DFT results

CaHfO₃ [R3̄c, No. 167] was studied in HSE06 hybrid DFT, where its theoretical density equals 6.902 g cm⁻³, its ⟨d_NN⟩ equals 2.116 angstrom, its lattice parameter a equals 5.656 angstrom, its c equals 13.89 angstrom and its d_min(Hf–any atom) equals 2.066 angstrom.
TaIrCu2 [I4/mmm] was studied in r2SCAN meta-GGA, where its theoretical density equals 15.07 g cm⁻³, its ⟨d_NN⟩ equals 2.646 angstrom, its lattice parameter a equals 3.742 angstrom, its c equals 7.872 angstrom and its mean distance between the iridium site and the 12 closest atoms equals 2.692 angstrom.